Simulation summary

When substitutional gold on an zirconium site in a-Ru50Zr50 (mean across local environments, one per site) is calculated with r2SCAN (remark: this method missed its lab check; a learned potential made the glass; some hops end in hardly any well; only 1 site gave a value; sites were chosen for an easy hop of the host's atom), the excess activation energy of vacancy-mediated hopping over Zr's own (hop barrier difference less vacancy binding) is -0.01 eV.
When substitutional palladium on an zirconium site in a-Ru50Zr50 (mean across local environments, one per site) is calculated with PBEsol on r2SCAN geometries (remark: the same calculation in r2SCAN missed its lab check; a learned potential made the glass; some hops end in hardly any well; only 1 site gave a value; sites were chosen for an easy hop of the host's atom), the excess activation energy of vacancy-mediated hopping over Zr's own (hop barrier difference less vacancy binding) is 0.07 eV.